Simulation summary

| crystal | symmetry | case | functional | mean outward shift of the defect site's first shell of neighbours [Å] | largest shift of a host atom [Å] |
|---|---|---|---|---|---|
| ScTaReZn | F-43m | neutral Sc-on-Re antisite, 32-atom cell | PBEsol | 0.099 | 0.136 |
| Sc2InN3 | #139 | neutral Sc vacancy, cell size N_atoms = 30 | PBE | 0.177 | 0.213 |
| WMo3Te8 | P-6m2 | neutral Te vacancy (site 1 of 4), 36-atom cell | rVV10 | 0.478 | 1.778 |
| ordered GeS0.25Se0.75 | #6 | neutral Ge vacancy (site 4 of 4), cell size N_atoms = 32 | rVV10 | 0.049 | 0.244 |
| TiTaSi4 | #11 | neutral Si vacancy (site 4 of 4), cell size N_atoms = 24 | r2SCAN | -0.019 | 0.127 |
| ordered Ge0.75Si0.25 | #115 | neutral Si vacancy, cell size N_atoms = 32 | PBEsol | -0.348 | 0.373 |
| PbSiC2 | R3m | neutral Pb-on-Si antisite, under -1% of biaxial strain in the (0001) plane (on the ordered crystal's own axes), 28-atom cell | PBE | 0.305 | 0.314 |
| ordered Sn0.5Ge0.5O2 | #65 | neutral Sn vacancy, cell size N_atoms = 24 | PBEsol | 0.046 | 0.166 |